First-principles data

Formula; Symmetry; Method; Remark; Heat of formation [eV atom⁻¹]; measured
BiCdCaNa; F-43m; DFT-HSE06; -; -0.49; -
Hf6C; P-31m; r²SCAN+SOC; -; -0.30; -
SnPd2Mg; Fm-3m; PBEsol+D3(BJ)-ATM; -; -0.75; -
Cs2ZrBr6; P-3m1; DFT-PBEsol; -; -1.82; Cs2ZrBr6 (Fm-3m): formation enthalpy = -1665 kJ/mol (298 K)
Zn3K6O; C2/m; DFT-HSE06; -; -0.18; -
Y3ZnC; Pm-3m; DFT-PBEsol; -; -0.27; -
Nb2WMo9; Immm; PET-OMAD-S (machine-learned potential); -; -0.05; -
PtAg4Sn; C2/m; DFT (LDA); doubtful: it includes the strain energy of another functional's geometry; -0.04; -
GaInNAs; Pmc21; optB88-vdW; doubtful: it includes the strain energy of another functional's geometry; -0.16; -
SrLi2GeS4; I-42m; PET-MAD-S 1.6 (machine-learned potential); -; -1.47; -
Sc6InGa2S3; C2/m; vdW-DF3-opt2; -; -1.31; -
InCd2PN4; Pmn21; PBEsol+D3(BJ); doubtful: it includes the strain energy of another functional's geometry; -0.22; -
Zr6CN5; P-31m; rSCAN; -; -1.79; -
La2Cu2GeSn; P-6m2; DFT-HSE06; doubtful: it includes the strain energy of another functional's geometry; -0.73; -
Nb2WSi2; P4/mbm; r²SCAN+D3(BJ)-ATM; -; -0.56; -
ZnCu2SiSTe3; Cm; DFT-r2SCAN; -; -0.31; -
Bi2Sb4O8S; P-1; DFT-HSE06; -; -1.09; -
Al7P5As2; R3m; DFT (LDA); doubtful: it includes the strain energy of another functional's geometry; -0.56; -
Sn2Ge3Se2TeS2; Cm; DFT-r2SCAN; -; -0.22; -
ZrScO; P4/nmm; DFT-PBEsol; -; -2.03; -
Ca5Se4Te; I4/m; PET-OMat-S+D3(BJ) (machine-learned potential); -; -2.00; -
Zn5S3TeSe; P1; PBEsol+D3(BJ); doubtful: it includes the strain energy of another functional's geometry; -0.68; -
Zn2Pt4La; I4/mmm; PET-OMat-S (machine-learned potential); -; -0.67; -
Zn3HgCd2Se6; P3m1; DFT-HSE06; doubtful: it includes the strain energy of another functional's geometry; -0.71; -
InPd2La; R-3m; optB88-vdW; -; -0.78; -
SnAg2Se2Te; Cmc21; r²SCAN+SOC; doubtful: it includes the strain energy of another functional's geometry; -0.23; -
yttrium selenide fluoride; P63mc; DFT-r2SCAN; -; -3.10; -
AgAu3Hf2; P4mm; DFT (LDA); doubtful: it includes the strain energy of another functional's geometry; -0.51; -
VTiGe; Ima2; rev-vdW-DF2; doubtful: it includes the strain energy of another functional's geometry; -0.30; -
PbNi2Sc; Fm-3m; DFT-r2SCAN; -; -0.30; -
Ga4PAsSb2; Amm2; DFT-PBEsol; -; -0.19; -
CsBH4; F-43m; DFT-PBEsol; -; -0.41; CsBH4 (Fm-3m): formation enthalpy = -63 kcal/mol, or -0.455 eV/atom